DFT results

Q: What does r²SCAN on HSE06 geometries give for the boron–titanium complex (B(Si)–Ti(Si)) in β-silicon nitride (charge 0, spin 1/2, about Cs symmetry, nucleus: Ti with 4 N at 1.86 to 1.96 Å, part of the defect, 1.96 Å from the atom with the most spin) (remark: transition-metal guests' couplings missed their lab check; in a test radical the isotropic part was over 25% off the all-electron value)?
A: The isotropic hyperfine parameter a for ⁴⁷Ti is 6.90 MHz and the ⁴⁷Ti anisotropic hyperfine coupling b (A∥ = a + 2b) is -1.03 MHz.

Q: What does DD-PBE0 on HSE06 geometries give for Be on B's site next to Be on B's site in h-BN in P63/mmc (at the measured lattice, charge +1, spin 3/2, about C1 symmetry)?
A: The sum of B atomic spin populations is -0.11 electrons, the sum of Be atomic spin populations is 0.01 electrons and the sum of N atomic spin populations is 3.10 electrons.

Q: What does r²SCAN on r²SCAN+rVV10 geometries give for a surface O atom (bonded to Ti, and to Zr of the adsorbate; 0.3 Å above the adsorbate-free surface's top heavy atom) beside the adsorbed product of the step O-H* + Zr(NMe2)4 → O-Zr(NMe2)3* + HNMe2 on hydroxylated anatase TiO2 (001) facet with 4.7 singly coordinated OH groups per nm² (surface concentration Γ = 0.78 nm⁻²) (remark: the real surface's full reconstruction is left out; the product may have lower forms)?
A: The atoms-in-molecules (AIM) charge on O in the ground state is -1.14 e and the net Bader charge of the core-ionized oxygen atom, core-hole charge included is -0.73 e.

Q: What does DD-PBE0 on HSE06 geometries give for the scandium–oxygen complex (Sc(Si)–O(i)) in 4H-silicon carbide (4H polytype, charge 0, spin 1/2, on the quasi-cubic site of Si, about Cs symmetry, nucleus: Si with 4 C at 1.83 to 1.88 Å, 1.83 Å from the atom with the most spin, mean of 2 alike)?
A: The local spin population from Voronoi analysis is 0.006 electrons.

Task: estimate the DFT-r2SCAN result for the V_Mo–P complex in AlMo3 in No. 223 (P coordinated by 11 Mo and 1 Al, one Al displaced from its lattice site onto the Mo sublattice).
Answer: net Bader charge of phosphorus -1.16 e and P Bader volume 16.6 Å^3

Q: What does r²SCAN + transition-state theory give for fluorine interstitial (F_i) in a-In-Ga-Zn-O with In:Ga:Zn = 1:3:6 (averaged across sites) (remark: a learned potential made the glass; not checked against measurements; a lower hop is often missed; one hop doesn't show how mobile it is; leaves out hops that are too fast for the theory, which lowers the mean)?
A: The log10 of the lowest-barrier F jump rate, s⁻¹, charge state -1, T = 100 °C is 1.7, the log10 of the lowest-barrier F jump rate, s⁻¹, charge state -1, T = 250 °C is 5.0 and the log10 of the lowest-barrier F jump rate, s⁻¹, charge state -1, T = 400 °C is 6.8.

Task: estimate the harmonic transition-state theory on RPBE//rev-vdW-DF2 result for Ir(CH2CHCH2)(CO)3* → Ir(CO)3* + CH2CHCH2* on Ir(211) precovered with 7.7 O atoms/nm² (slab area 1.82 × 10⁻¹⁴ cm² per cell) (remark: an adsorbed state may be short-lived; it may split as it lands; the barrier may be too high, as the path starts above the reactants' lowest state; a lower path may have been missed; may be too fast, as any rise to the separated fragments isn't counted; the reactant is unbound in this method, so this means little).
Answer: 200 °C forward rate constant, log10(k/s⁻¹) -1.9, 300 °C forward rate constant, log10(k/s⁻¹) 0.6 and 400 °C forward rate constant, log10(k/s⁻¹) 2.4

Q: What does r²SCAN+rVV10 give for a MgO/ZnO superlattice (rock salt, (111) orientation) (fully relaxed R-3m cell, repeat of 3 + 1 cation layers) (remark: not checked against measurements)?
A: The fraction of O character at the top of the valence band is 0.80, the fraction of Zn character at the top of the valence band is 0.19, the relative contribution of O orbitals to the CB edge is 0.49, the relative contribution of Zn orbitals to the CB edge is 0.32 and the relative contribution of Mg orbitals to the CB edge is 0.19.

Task: estimate the r²SCAN+rVV10 result for the etch step (*O)3SiF + HF(g) + H2O(g) → (*O)2SiF2 + *OH + H2O(g) (HF breaking the Si-O back bond, with H2O as the proton's relay; biaxially strained by -2%) on hydroxylated α-cristobalite SiO2(101) (4.9 OH/nm², single silanols) (simulation box with 1.57 nm² in-plane area).
Answer: energy of the highest occupied state of the initial slab, referenced to vacuum -8.26 eV, LUMO level of the slab before the etch step (E_vac = 0) -1.50 eV, highest occupied eigenvalue of the reacted slab, referenced to the vacuum level, with no gas-phase products present -8.08 eV and lowest unoccupied eigenvalue of the reacted slab, referenced to the vacuum level, with no gas-phase products present -1.58 eV

Task: estimate the DFT-r2SCAN result for tantalum trialuminide in No. 139 (D0₂₂ structure, compressive loading in the [110] direction, remaining stresses relaxed) (remark: past the first instability in r2SCAN).
Answer: d_min(Ta–Al) at peak stress (neighbor pairs of the unstrained lattice) 1.9 Å, longest Ta-Al distance at maximum stress among pairs that are neighbours in the undeformed lattice 2.81 Å, minimum Al–Al distance at maximum stress among atoms that are neighbors in the unstrained crystal 1.9 Å and longest Al–Al bond length at peak stress (bonds as defined in the unstrained crystal) 2.81 Å

Q: What does PBEsol ΔSCF on r²SCAN geometries give for the tellurium–vacancy complex (Te(As)–V(Al)) in zinc blende aluminum arsenide in No. 216 (charge -2, atom: Al with 3 As at 2.45 Å and 1 Te at 2.63 Å, 2.6 Å from the defect) (remark: such values missed their lab check, which had only other elements; one k-point can split like atoms by about 0.3 eV)?
A: The Al 2p XPS chemical shift relative to the defect-free host is -0.41 eV.

Q: What does PBEsol ΔSCF on r²SCAN+rVV10 geometries give for an N atom (in C9H17N2Zr; bonded to 2 C and Zr) of the adsorbed product of the step O-H* + ZrCp(NMe2)3 → O-Zr(C5H5)(NMe2)2* + HNMe2 on hydroxylated monoclinic ZrO2 (001) facet with 7.5 μ-OH groups per nm² (surface concentration Γ = 0.93 nm⁻²) (remark: not checked against measurements; the product may have lower forms)?
A: The N 1s core-level shift (CLS) vs. gas-phase CpZr(NMe2)3 N bonded to 2 C and Zr, mean of 3 alike atoms is -0.55 eV.

Task: estimate the DD-PBE0 on HSE06 geometries result for the calcium–cadmium complex (Ca(Ga)–Cd(Ga)) in wurtzite gallium(III) nitride in No. 186 (charge -1, spin 1/2, about Cs symmetry, nucleus: Ga with 4 N at 1.94 to 1.96 Å, 3.34 Å from the atom with the most spin) (remark: the isotropic part lacks core polarization).
Answer: isotropic hyperfine parameter a(⁶⁹Ga) -7.58 MHz and b(⁶⁹Ga) (axial hf term, A∥ = a + 2b) 0.46 MHz

Q: What does r²SCAN on r²SCAN+rVV10 geometries give for one H2O molecule in amorphous TiSi2O6 (at one cell's lowest site, centred 2.46 Å from the nearest atom of the undisturbed glass, closest contact H to O 2.10 Å) (remark: not checked against measurements; a learned potential made the glass; bonds of the glass change)?
A: The E_sol (vs. free gas, < 0 if bound) is -0.87 eV.

Q: What does HSE06 ΔSCF on r²SCAN+rVV10 geometries give for a surface Si atom (bonded to 2 Si, and to C of the adsorbate; 0.3 Å above the adsorbate-free surface's top heavy atom) beside intact adsorbed pyridine on Si(111)-2×2 with adatoms plus rest atoms, clean (surface concentration Γ = 0.65 nm⁻²) (remark: the real surface's full reconstruction is left out)?
A: The EB(Si 2p3/2) (adsorbate-free surface E_vac = 0, calibrated to one experimental line) is 104.44 eV and the Si 2p3/2 core-level shift with respect to the substrate line is 0.33 eV.

Task: estimate the r²SCAN on HSE06 geometries result for tantalum on the hafnium site (Ta(Hf)) in hafnia in No. 29 (charge -1, spin 1, about C1 symmetry, nucleus: Hf with 7 O at 2.05 to 2.26 Å, 3.51 Å from the atom with the most spin) (remark: hardly checked against measurements for such a metal; the electron may be partly the host's own; the isotropic part lacks core polarization).
Answer: ¹⁷⁷Hf Fermi contact hyperfine interaction 4.81 MHz and ¹⁷⁷Hf anisotropic hyperfine parameter b (A∥ = a + 2b) 0.20 MHz

Q: What does DFT-PBEsol give for the clean GaAs(110) surface with an adsorbed Sb_4 cluster (without surface reaction) (remark: the same calculation in r2SCAN+rVV10 missed its lab check)?
A: The heaped or upright form energy, taken relative to the flat-lying form is 0.63 eV.

Q: What does a collision-limit estimate on r²SCAN-D4//PBE0-D3(BJ) give for the gas-phase reaction Ru(CO)4 → Ru(CO)3 + CO (remark: not checked against measurements)?
A: The log10 of an upper bound on the high-pressure rate constant in s⁻¹ at 200 °C is -2.3, the log10 of an upper bound on the high-pressure rate constant in s⁻¹ at 300 °C is 1.2 and the log10 of an upper bound on the high-pressure rate constant in s⁻¹ at 400 °C is 3.7.

Task: estimate the harmonic transition-state theory on r²SCAN+rVV10//rev-vdW-DF2 result for the reaction Co(EtCp)2* → Co(EtCp)* + (EtCp)* on Si-terminated CoSi2(111) precovered with 6.1 Co per nm² (slab area 1.49 × 10⁻¹⁴ cm² per cell) (remark: the same calculation in rev-vdW-DF2 missed its lab check on clean surfaces' barriers; may include the slab's own magnetism; the path may rise further; only an estimate, as no saddle converged; may be too fast, as any rise to the separated fragments isn't counted).
Answer: 200 °C forward rate constant, log10(k/s⁻¹) 2.0, 300 °C forward rate constant, log10(k/s⁻¹) 3.8 and 400 °C forward rate constant, log10(k/s⁻¹) 5.2

Q: What does HSE06-D3(BJ)//r²SCAN+rVV10 give for the reaction Zn(tfac)* + F* → Zn vacancy + ZnF(tfac)(g) (tfac = trifluoroacetylacetonate) at a top Zn atom (originally bonded to 5 F) on (110) ZnF2 (periodic surface cell, 1.65 nm² in area) (remark: not checked against measurements)?
A: The E_des of the etch product is 3.46 eV.

Task: estimate the HSE06 ΔSCF on r²SCAN+rVV10 geometries result for an F atom (bonded to 3 La of the surface) of reacted HF (split into F (on La) and H (on O)) on adsorbate-free hexagonal La2O3(0001) (surface concentration Γ = 0.83 nm⁻²) (remark: not checked against measurements; other products may be lower; a little less sure, as it converged slowly).
Answer: F 1s binding energy shift relative to F bonded to H in gas-phase HF -6.39 eV

Task: estimate the DD-RSH-CAM result for magnesium at an interstitial site (Mg(i)) in orthorhombic antimony triselenide (remark: a lower state may be missing; the guest may have taken a host atom's site; this method missed its lab check).
Answer: (2+/0) transition level above the valence band 1.01 eV and (2+/0) transition level below the conduction band 0.37 eV

Task: estimate the ωB97M-V/C-PCM//B3LYP-D4 result for the aqueous cleavage of the W-O bond of WO2(OH)-OWO2OH (a cluster model of WO3) by Cl⁻ (3 further explicit waters, etchant at 1 mol/L, a path on which the metal first binds the new group) (remark: this method missed its lab check; includes the metal's uptake of water; the metal may hold too few waters; forms with a further bridge, which can be much lower, were left out).
Answer: Gibbs energy change ΔG for forming the prereaction complex from the separated reactants at 25 °C -68.3 kJ mol⁻¹, Gibbs free energy change at 25 °C from the separated reactants to transition state 1 (W-Cl bond-forming step) -77.0 kJ mol⁻¹, G_rel of the intermediate after coordination of a new non-water ligand to the metal and before bond cleavage (25 °C, reference: separated reactants) -94.1 kJ mol⁻¹ and relative free energy of the product complex (PC) at 25 °C, with the sum of the isolated reactants set to zero -37.7 kJ mol⁻¹

Q: What does PBEsol at r²SCAN's lattice give for the nitrogen–phosphorus complex (N(O)–P(Si)) in hafnon (hafnium orthosilicate) (charge state +1, Cs symmetry)?
A: The mean P–O distance (defect P to 3 O neighbours) is 1.552 Å and the N–P bond length at the defect is 1.623 Å.